Within PBEsol, monoclinic InGaAl2As2Sb2 (P2, monoclinic) (remark: doubtful: the gap is so narrow that the bands may be inverted) is found to have an electron effective mass of 0.04 electron masses.

triclinic Sr6Al4AsP7 (P1, triclinic) was studied in r²SCAN, where its electron effective mass equals 0.72 electron masses.